Calculated properties

compound & case & functional & remark & result \\
\hline
amorphous Al2O3 with 7.2 OH/nm² & reaction OH* + phenol → OPh* + H2O, supercell area of 1.11 nm² & r2SCAN+rVV10 & one patch of a glass that a learned potential made; the slab has a lower form & Bader partial charge on the reacting Al atom in the transition-state structure 2.59 e; Bader partial charge on the reacting H atom in the transition-state structure 0.63 e \\
reaction SnF3(NH2)(g) + e⁻ → SnF2(NH2)(g) + F⁻(g) & - & PBE0-D3(BJ)//ωB97X-D3(BJ) & not checked against measurements & 0 K thermochemical threshold energy 1.25 eV \\